Within PBEsol, a Ge-for-Si substitution (Ge_Si) (next to 8 Fe and 2 Si) in iron silicide (Fe5Si3) (I4/mcm) (1 out of 12) is found to have a lattice constant a of 8.762 Å, a lattice constant c of 4.571 Å, a mean distance from the doped site to its 10 nearest neighbours of 2.375 Å and a change in volume per atom of 0.900 %.

A Mo-for-W substitution (Mo_W) (3-fold site) in hafnium tungsten nitride (HfWN2) (P-6) (16.7% Mo-doped) was studied in r2SCAN, where its lattice constant a equals 5.232 Å, its lattice constant c equals 5.820 Å, its mean distance from the doped site to its 3 nearest neighbours equals 2.022 Å and its change in volume per atom equals -0.078 %.